DFT results

| Crystal | Symmetry | Case | Functional | Specific surface energy [J/m^2] |
|---|---|---|---|---|
| Pd3Al4Ge | R3m | (10-14) surface | r2SCAN | 1.16 |
| Cu21 S42 Se2 W11 (010) surface | C2 | - | r2SCAN | 0.05 |
| Hf16 O48 Pt1 Zn15 (121) surface | P1 | - | r2SCAN | 1.46 |
| Ac2SbP | P63/mmc | (10-11) surface | r²SCAN+rVV10 | 1.00 |
| MgHf4N5 | I4/m | (310) surface | r2SCAN | 1.66 |
| BaSrCu2 | Pmmn | (001) surface | r2SCAN | 0.22 |
| Hg2 Nb1 O6 V1 (102) surface | P1 | - | r²SCAN+rVV10 | 0.95 |
| As3 B7 Ge3 N7 (0001) surface | P3̄ | - | r2SCAN | 0.04 |